DFT results

Crystal; Space group; Case; Functional; Surface formation energy [J m-2]
Zr2Ir (110); I4/mmm; -; PBE; 1.62
CaSi2; I41/amd; (112) surface; r2SCAN; 0.66
Hf3P2 (201); Pnma; -; r2SCAN; 1.92
MnAl12 (111); Im-3; -; r2SCAN; 1.17